Task: estimate the DFT-PBEsol result for Cs4AuCuAs2 [C2/m, monoclinic] (at 2 GPa) (remark: doubtful).
Answer: low-frequency dielectric constant 13.3

Task: estimate the DFT-PBEsol result for MgCdZn4Se2Te4 [C222] (remark: doubtful).
Answer: low-frequency dielectric constant 10.9

Q: What does DFT-r2SCAN give for MgHgZn2Se4 [I-42m]?
A: The low-frequency dielectric constant is 11.0.

Q: What does DFT-PBEsol give for RbAgPtF6 [P312]?
A: The low-frequency dielectric constant is 5.7.

Task: estimate the DFT-PBEsol result for BeMgZn2S4 [P-42m] (-0.5% biaxial strain in the (100) plane).
Answer: low-frequency dielectric constant 8.2

Task: estimate the DFT-PBEsol result for Na3SH [Pm-3m, cubic] (remark: doubtful).
Answer: low-frequency dielectric constant 14.9

Q: What does DFT-PBEsol give for LiHg2AlSe4 [I-4] (remark: doubtful)?
A: The low-frequency dielectric constant is 14.3.

Q: What does DFT-PBEsol give for ordered IrSbTe0.25Se0.75 [R3, rhombohedral]?
A: The low-frequency dielectric constant is 25.1.

Q: What does DFT-PBEsol give for Rb3ClBr2 [P-3m1, trigonal] (at 0.5 GPa)?
A: The low-frequency dielectric constant is 5.1.

Task: estimate the DFT-PBEsol result for LiCl2 [P-1, triclinic].
Answer: low-frequency dielectric constant 10.2

Task: estimate the DFT-PBEsol result for Sr3SeTe2 [P-3m1, trigonal].
Answer: low-frequency dielectric constant 11.7

Task: estimate the DFT-r2SCAN result for RbYRuH6 [F-43m] (on the lattice of KYRuH6).
Answer: low-frequency dielectric constant 21.0

Q: What does DFT-PBEsol give for MgLuNO [Pmma, orthorhombic] (remark: doubtful)?
A: The low-frequency dielectric constant is 30.8.

Q: What does DFT-r2SCAN give for Sc2S2O6ClF [Pm, monoclinic]?
A: The low-frequency dielectric constant is 8.1.

Q: What does DFT-PBEsol give for Rh4SbAs3Se4 [R3, rhombohedral] (remark: doubtful)?
A: The low-frequency dielectric constant is 27.5.

Task: estimate the DFT-PBEsol result for RbCsZn2P2 [P-3m1] (remark: doubtful).
Answer: low-frequency dielectric constant 12.8

Q: What does N12 give for BaHBr2 [P2/m]?
A: The low-frequency dielectric constant is 9.5.

Q: What does DFT-PBEsol give for SrPdCl6 [R-3m, rhombohedral] (remark: doubtful)?
A: The low-frequency dielectric constant is 10.7.

Task: estimate the DFT-r2SCAN result for Na2YSbTe4 [P2/m].
Answer: low-frequency dielectric constant 37.2

Task: estimate the DFT-r2SCAN result for rhombohedral perovskite BiAlO3 ([1-100]–[11-20] shear strain: +4.5%).
Answer: low-frequency dielectric constant 48.0
Measurements on unstrained BiAlO3 (rhombohedral, R3c) find a static permittivity of 94.2 (ceramic, 298 K).

Q: What does DFT-PBEsol give for ScGaCO [P63mc, hexagonal]?
A: The low-frequency dielectric constant is 22.9.

Q: What does GAM give for BeZn3TeS3 [R3m, rhombohedral]?
A: The low-frequency dielectric constant is 10.8.

Q: What does DFT-PBEsol give for YAlCO [P63mc, hexagonal]?
A: The low-frequency dielectric constant is 18.6.

Task: estimate the DFT-PBEsol result for Na2ThPbSeS3 [Pm, monoclinic].
Answer: low-frequency dielectric constant 20.2

Task: estimate the DFT-r2SCAN result for Mg3Hf2TiIr3Al3 [Imm2, orthorhombic] (ε_biax = -0.75% in the (001) plane).
Answer: low-frequency dielectric constant 34.1

Task: estimate the DFT-r2SCAN result for Mg6TiO8 [Fm-3m, cubic].
Answer: low-frequency dielectric constant 11.9

Q: What does DFT-r2SCAN give for Ba2MgB2S6 [C2/m]?
A: The low-frequency dielectric constant is 12.7.

Task: estimate the DFT-r2SCAN result for ZnTa2O6 [P42/mnm] (+3% uniaxial strain along [001]).
Answer: low-frequency dielectric constant 45.3
Experimentally, unstrained ZnTa2O6 (Pbcn) has a static permittivity of 38 (ceramic, 298 K).

Q: What does DFT-PBEsol give for MgInAlTe4 [I-4, tetragonal] (uniaxial strain ∥ [100]: +1%)?
A: The low-frequency dielectric constant is 11.1.

Q: What does DFT-PBEsol give for ordered Mg0.2Cd0.4Zn0.4S [Imm2, orthorhombic]?
A: The low-frequency dielectric constant is 8.9.

Q: What does r2SCAN+D3(BJ) give for NaScBi2O6 [R3, rhombohedral] ((0001) biaxial strain, ε∥ = +3%, ε⊥ = 0) (remark: doubtful)?
A: The low-frequency dielectric constant is 28.2.

Task: estimate the DFT-r2SCAN result for ordered Al0.5In1.5O3 [R3, rhombohedral].
Answer: low-frequency dielectric constant 12.4